Calculated properties

crystal, symmetry, method, electron mean free path λ (300 K) [nm]
tetragonal IrLaP, "I41md, no. 109", "phonons alone in PBEsol, at 300 K", 1.9
orthorhombic LaNi, "Cmcm, no. 63", "phonons alone in PBEsol, at 300 K", 3.5
rock-salt AsZr, -, "phonons alone in PBEsol, at 300 K", 3.1
hexagonal Ag5Sr, "P6/mmm, no. 191", "phonons alone in PBEsol, at 300 K", 16.8
orthorhombic GeIr, "Pnma, no. 62", "phonons alone in PBEsol, at 300 K", 3.3
tetragonal Ga2InLu, "P4/mmm, no. 123", "phonons alone in PBEsol, at 300 K", 10.2
ThPd2Ge2, I4/mmm, "phonons alone in PBEsol, at 300 K", 6.4
cubic SiTa, "P213, no. 198", "phonons alone in PBEsol, at 300 K", 8.2
trigonal N2SSc3, "P-3m1, no. 164", "phonons alone in PBEsol, at 300 K", 14.4
Pt2CuAu, R-3m, "phonons alone in PBEsol, at 300 K", 24.9
hexagonal B4HfTi, "P6/mmm, no. 191", "phonons alone in PBEsol, at 300 K", 42.6
rhombohedral Be3CuLiMg, "R3m, no. 160", "phonons alone in PBEsol, at 300 K", 16.6